{"formula": "amorphous Ge30In18Te52", "xc": "r2SCAN with HSE06's shift", "remark": "a learned potential made the glass; this method failed a lab check: Tauc gap, between like materials", "calculated Tauc gap [eV]": 0.475}
{"formula": "a-As0.41Se0.22S0.37", "xc": "r2SCAN with HSE06's shift", "remark": "a learned potential made the glass", "refractive index at 1550 nm": 2.635}